DFT results

indium gallium oxide (amorphous, 3 In per 1 Ga), O atom (bonded to 4 In at 2.10 to 2.27 Å), quenched sample no. 8, free of defects
functional: LAK on r²SCAN geometries
remark: such values missed their lab check; a learned potential made the glass
¹⁷O quadrupole coupling constant (C_Q): 1.92 MHz

amorphous In-Ga-Zn oxide (In:Ga:Zn = 3:1:1), O atom (bonded to 4 In; 3.56 Å from the defect) at an O vacancy (charge 0; the missing O was bonded to 1 In and 2 Ga; nearest metals In at 1.5 Å, Ga at 1.6 Å, Ga at 2.4 Å, Zn at 2.7 Å and In at 3.4 Å)
functional: DFT (r2SCAN)
remark: such values missed their lab check; a learned potential made the glass
¹⁷O quadrupole coupling constant (C_Q): 1.35 MHz
electric field gradient asymmetry parameter: 0.38

gallium zinc oxide (amorphous, 1 Ga per 2 Zn), O atom (bonded to 2 Ga and 2 Zn; 3.12 Å from the defect) at an O vacancy (charge 0; the missing O was bonded to 2 Ga and 2 Zn; nearest metals Ga at 1.5 Å, Zn at 1.5 Å, Ga at 1.9 Å, Zn at 2.9 Å and Ga at 3.5 Å)
functional: DFT (r2SCAN)
remark: such values missed their lab check; a learned potential made the glass
¹⁷O quadrupole coupling constant (C_Q): -2.10 MHz
electric field gradient asymmetry parameter: 0.73

gallium zinc oxide (amorphous, 2 Ga per 1 Zn), O atom (bonded to 2 Ga and 1 Zn; to 3 Ga and 1 Zn without the defect; 2.83 Å from the defect) at interstitial H (charge -1; as a hydroxyl; nearest metals Zn at 2.3 Å, Ga at 2.4 Å, Ga at 2.5 Å, Ga at 2.7 Å and Ga at 2.8 Å)
functional: LAK on r²SCAN geometries
remark: such values missed their lab check; a learned potential made the glass; metals trap two of the electrons; includes a lasting rearrangement of the glass
¹⁷O quadrupole coupling constant (C_Q): 5.18 MHz

amorphous In-Zn oxide (In:Zn = 2:1), O atom (bonded to 2 In and 1 Zn; 3.37 Å from the defect) at an O vacancy with one H 3.7 Å away (charge -1; as H on metal; the missing O was bonded to 1 In and 2 Zn; the metals nearest to the vacant site are Zn at 1.7 Å, In at 1.8 Å, Zn at 1.8 Å, Zn at 3.0 Å and In at 3.4 Å)
functional: HSE06 on r²SCAN geometries
remark: such values missed their lab check; a learned potential made the glass; it may ionize in a larger cell; metals trap two of the electrons, and in HSE06 such forms are almost never as stable as charge +1
¹⁷O quadrupole coupling constant (C_Q): 2.46 MHz

amorphous mixed oxide of indium, gallium and zinc in the atomic proportions 10:1:1, O atom (bonded to 2 In and 2 Zn at 1.92 to 2.24 Å), quenched sample no. 6, free of defects
functional: LAK on r²SCAN geometries
remark: such values missed their lab check; a learned potential made the glass
¹⁷O quadrupole coupling constant (C_Q): 1.56 MHz

amorphous mixed oxide of indium, gallium and zinc in the atomic proportions 1:4:1, O atom (bonded to 2 Ga and 1 Zn at 1.84 to 1.96 Å), quenched sample no. 7, free of defects
functional: r²SCAN with semicore states
remark: such values missed their lab check; a learned potential made the glass; the sign means little, as η is near 1
¹⁷O quadrupole coupling constant (C_Q): -3.51 MHz

indium zinc oxide (amorphous, 5 In per 1 Zn), O atom (bonded to 3 In; to 4 In without the defect; 2.97 Å from the defect) at interstitial H (charge -1; as a hydroxyl; nearest metals In at 2.7 Å, In at 2.7 Å, In at 2.9 Å, In at 3.3 Å and In at 3.3 Å)
functional: DFT (r2SCAN)
remark: such values missed their lab check; a learned potential made the glass; metals trap two of the electrons, and in HSE06 such forms are almost never as stable as charge +1; includes a lasting rearrangement of the glass
¹⁷O quadrupole coupling constant (C_Q): 2.27 MHz
electric field gradient asymmetry parameter: 0.33